[HISS] low quartz (SiO2), C substitutional on O neighboring an interstitial K atom, net spin 2 μB at charge +1 and 1 μB at charge 0, in a metastable form at charge 0 (remark: such values missed their lab check): vertical transition energy for radiative electron capture, initial charge state +1 = 2.78 eV, E_opt (vertical), electron photoionization to the conduction band from charge 0 = 5.31 eV, vertical transition energy for radiative hole capture, initial charge state 0 = 3.66 eV, vertical photoionisation energy for hole release from charge state +1 = 6.20 eV
[HSE] wurtzite AlN (space group P63mc), C on N's site next to a vacancy of Al, net spin 1 μB at charge -1 and 0 μB at charge -2 (remark: one charge is never the lowest (negative U); such energies were too low in their lab check): vertical transition energy for radiative electron capture, initial charge state -1 = 2.51 eV, E_opt (vertical), electron photoionization to the conduction band from charge -2 = 3.81 eV, vertical transition energy for radiative hole capture, initial charge state -2 = 1.78 eV, vertical photoionisation energy for hole release from charge state -1 = 3.09 eV
[HISS] C-type Y2O3, Bi substitutional on Y, on the Y site with 6 O neighbours at a mean 2.28 Å, net spin 1 μB at charge -1 and 0 μB at charge -2, in a metastable form at charge -1 (remark: one charge is never the lowest (negative U); such values missed their lab check): vertical transition energy for radiative electron capture, initial charge state -1 = 0.13 eV, E_opt (vertical), electron photoionization to the conduction band from charge -2 = 2.57 eV
[r²SCAN] zincblende Si0.5Ge0.5, germanium divacancy, an ordered alloy, net spin 1 μB at charge -1 and 0 μB at charge -2 (remark: the same atoms are lower as another defect; such energies were too low in their lab check): vertical transition energy for radiative electron capture, initial charge state -1 = 0.15 eV, E_opt (vertical), electron photoionization to the conduction band from charge -2 = 0.38 eV, vertical transition energy for radiative hole capture, initial charge state -2 = 0.39 eV, vertical photoionisation energy for hole release from charge state -1 = 0.62 eV
[HISS] cuprite (Cu2O), Cl substitutional on O, net spin 1 μB at charge 0 and 0 μB at charge -1, in a metastable form at charge 0 (remark: it has rearranged away from the named sites; one charge is never the lowest (negative U); such values missed their lab check): vertical transition energy for radiative electron capture, initial charge state 0 = 1.60 eV, E_opt (vertical), electron photoionization to the conduction band from charge -1 = 2.33 eV, vertical transition energy for radiative hole capture, initial charge state -1 = 0.53 eV, vertical photoionisation energy for hole release from charge state 0 = 1.26 eV
[HSE] 2H-MoS2 (space group P6_3/mmc), Ti substitutional on Mo, net spin 0 μB at charge 0 and 1 μB at charge -1 (remark: such energies were too low in their lab check): vertical transition energy for radiative electron capture, initial charge state 0 = 1.20 eV, E_opt (vertical), electron photoionization to the conduction band from charge -1 = 1.21 eV, vertical transition energy for radiative hole capture, initial charge state -1 = 0.12 eV, vertical photoionisation energy for hole release from charge state 0 = 0.14 eV
[DD-r2SCAN] rutile GeO2, Co substitutional on Ge, net spin 1 μB at charge 0 and 0 μB at charge -1 (remark: a lower electronic state was found; such values missed their lab check): vertical transition energy for radiative electron capture, initial charge state 0 = 2.71 eV, E_opt (vertical), electron photoionization to the conduction band from charge -1 = 4.19 eV, vertical transition energy for radiative hole capture, initial charge state -1 = 0.81 eV, vertical photoionisation energy for hole release from charge state 0 = 2.29 eV
[r²SCAN] diamond cubic Si (space group Fd-3m), S at a substitutional site neighboring S at a substitutional site, net spin 0 μB at charge +2 and 1 μB at charge +1 (remark: depends on the cell's size; such energies were too low in their lab check): vertical transition energy for radiative electron capture, initial charge state +2 = 0.32 eV, E_opt (vertical), electron photoionization to the conduction band from charge +1 = 0.36 eV, vertical transition energy for radiative hole capture, initial charge state +1 = 0.42 eV, vertical photoionisation energy for hole release from charge state +2 = 0.45 eV
[DD-r2SCAN] zircon-type ZrSiO4, O monovacancy, net spin 1 μB at charge +1 and 0 μB at charge 0 (remark: one charge is never the lowest (negative U); such values missed their lab check): vertical transition energy for radiative electron capture, initial charge state +1 = 2.43 eV, E_opt (vertical), electron photoionization to the conduction band from charge 0 = 5.29 eV, vertical transition energy for radiative hole capture, initial charge state 0 = 2.39 eV, vertical photoionisation energy for hole release from charge state +1 = 5.25 eV
[HSE] 4H-SiC, Cl substitutional on C neighboring a vanadium substitutional on Si, on the quasi-cubic site of C and the quasi-cubic site of Si, net spin 2 μB at charge +2 and 3 μB at charge +1 (remark: the spin is unsure; such energies were too low in their lab check): vertical transition energy for radiative electron capture, initial charge state +2 = 0.61 eV, E_opt (vertical), electron photoionization to the conduction band from charge +1 = 1.53 eV, vertical transition energy for radiative hole capture, initial charge state +1 = 1.61 eV, vertical photoionisation energy for hole release from charge state +2 = 2.53 eV
[HSE] monoclinic ZrO2 (space group P21/c), Pb on Zr's site, net spin 1 μB at charge -1 and 0 μB at charge -2 (remark: one charge is never the lowest (negative U); the host also self-traps holes; such energies were too low in their lab check): vertical transition energy for radiative hole capture, initial charge state -2 = 1.89 eV, vertical photoionisation energy for hole release from charge state -1 = 3.89 eV
[DD-r2SCAN] MgO (space group Fm-3m), Pd on Mg's site, net spin 1 μB at charge +1 and 2 μB at charge 0 (remark: such values missed their lab check): vertical transition energy for radiative electron capture, initial charge state +1 = 4.02 eV, E_opt (vertical), electron photoionization to the conduction band from charge 0 = 7.23 eV, vertical transition energy for radiative hole capture, initial charge state 0 = 1.39 eV, vertical photoionisation energy for hole release from charge state +1 = 4.60 eV
[DD-r2SCAN] C (space group Fd-3m), Cr at a substitutional site, net spin 2 μB at charge 0 and 1 μB at charge -1 (remark: such values missed their lab check): vertical transition energy for radiative electron capture, initial charge state 0 = 1.22 eV, E_opt (vertical), electron photoionization to the conduction band from charge -1 = 1.29 eV, vertical transition energy for radiative hole capture, initial charge state -1 = 4.30 eV, vertical photoionisation energy for hole release from charge state 0 = 4.36 eV
[HSE] A-La2O3, Cr substitutional on La, net spin 3 μB at charge 0 and 4 μB at charge -1 (remark: such energies were too low in their lab check): vertical transition energy for radiative electron capture, initial charge state 0 = 0.39 eV, E_opt (vertical), electron photoionization to the conduction band from charge -1 = 4.01 eV
[r²SCAN] baddeleyite-type HfO2, Zr substitutional on Hf neighboring a Zr substitutional on Hf, net spin 0 μB at charge 0 and 1 μB at charge -1 (remark: one charge would lose its carrier to a band; the host also self-traps holes; such energies were too low in their lab check): vertical transition energy for radiative hole capture, initial charge state -1 = 3.84 eV
[HSE] β-Si3N4 (space group P6_3/m), Al substitutional on Si neighboring a N monovacancy, on the N site with 3 Si neighbours at a mean 1.73 Å, net spin 0 μB at charge 0 and 1 μB at charge -1 (remark: such energies were too low in their lab check): vertical transition energy for radiative electron capture, initial charge state 0 = 1.05 eV, E_opt (vertical), electron photoionization to the conduction band from charge -1 = 3.25 eV, vertical transition energy for radiative hole capture, initial charge state -1 = 2.51 eV, vertical photoionisation energy for hole release from charge state 0 = 4.72 eV
[DD-r2SCAN] monoclinic Ga2O3, Zr substitutional on Ga neighboring an O monovacancy, on the Ga site with 6 O neighbours at a mean 2.00 Å and the O site with 3 Ga neighbours at a mean 1.87 Å, net spin 1 μB at charge +2 and 0 μB at charge +1, in a metastable form at charge +2 (remark: one charge is never the lowest (negative U); the pair isn't bound at some charges; the host also self-traps holes; such values missed their lab check): vertical transition energy for radiative hole capture, initial charge state +1 = 0.92 eV, vertical photoionisation energy for hole release from charge state +2 = 3.88 eV
[HISS] α-Al2O3, Ga substitutional on Al neighboring an interstitial H atom, net spin 1 μB at charge 0 and 0 μB at charge -1 (remark: one charge is never the lowest (negative U); such values missed their lab check): vertical transition energy for radiative electron capture, initial charge state 0 = 1.74 eV, E_opt (vertical), electron photoionization to the conduction band from charge -1 = 6.60 eV, vertical transition energy for radiative hole capture, initial charge state -1 = 2.85 eV, vertical photoionisation energy for hole release from charge state 0 = 7.71 eV
[r²SCAN] ZnTe (space group F-43m), vacancy of Te, net spin 1 μB at charge +1 and 0 μB at charge 0 (remark: one charge is never the lowest (negative U); such energies were too low in their lab check): vertical transition energy for radiative electron capture, initial charge state +1 = 0.20 eV, vertical photoionisation energy for hole release from charge state +1 = 1.60 eV
[r²SCAN] ordered Hf0.5Zr0.5O2 (space group Pc), interstitial N atom, net spin 0 μB at charge -1 and 1 μB at charge -2 (remark: one charge is never the lowest (negative U); the host also self-traps holes; such energies were too low in their lab check): vertical transition energy for radiative hole capture, initial charge state -2 = 0.64 eV
[HSE] tetragonal SrTiO3 (space group I4/mcm), Ir on Ti's site, net spin 3 μB at charge +2 and 2 μB at charge +1 (remark: depends on the cell's size; may include a distortion of the host itself; such energies were too low in their lab check): vertical transition energy for radiative electron capture, initial charge state +2 = 1.18 eV, E_opt (vertical), electron photoionization to the conduction band from charge +1 = 2.94 eV, vertical transition energy for radiative hole capture, initial charge state +1 = 0.42 eV, vertical photoionisation energy for hole release from charge state +2 = 2.17 eV
[HISS] wurtzite GaN (space group P6_3mc), Ca substitutional on Ga neighboring a P substitutional on N, net spin 0 μB at charge +3 and 1 μB at charge +2, in a metastable form at charge +2 (remark: it has rearranged away from the named sites; one charge is never the lowest (negative U); the same atoms are lower as another defect; a lower electronic state was found; such values missed their lab check): vertical transition energy for radiative electron capture, initial charge state +3 = 0.61 eV, vertical photoionisation energy for hole release from charge state +3 = 3.44 eV
[HISS] anatase (TiO2), Cu substitutional on Ti, net spin 3 μB at charge 0 and 2 μB at charge -1 (remark: the same atoms are lower as another defect; such values missed their lab check): vertical transition energy for radiative electron capture, initial charge state 0 = 1.95 eV, E_opt (vertical), electron photoionization to the conduction band from charge -1 = 4.44 eV
[DD-r2SCAN] bixbyite In2O3 (space group Ia-3), N on O's site next to a vacancy of O, net spin 1 μB at charge +2 and 0 μB at charge +1, in a metastable form at charge +2 (remark: one charge is never the lowest (negative U); the host also self-traps holes; such values missed their lab check): vertical transition energy for radiative hole capture, initial charge state +1 = 0.49 eV, vertical photoionisation energy for hole release from charge state +2 = 2.69 eV